Computed values

rev-vdW-DF2 gives the band of the torsion of OH bonded to Mo (mixed with the motion of the slab's own bonds; one mode per cell) at the reacting site after the step O-MoCl4* + H2O → O-MoCl3(OH)* + HCl (earlier: MoCl5 binds at O-H and loses Cl as HCl) on α-cristobalite SiO2(101) surface with 4.9 single silanol groups per nm² (supercell cross-section 1.6 nm²) (remark: such values missed their lab check in r2SCAN+rVV10; the product may have lower forms; less sure, as it couples to atoms that were held) a wave number (harmonic) of 765 cm^-1.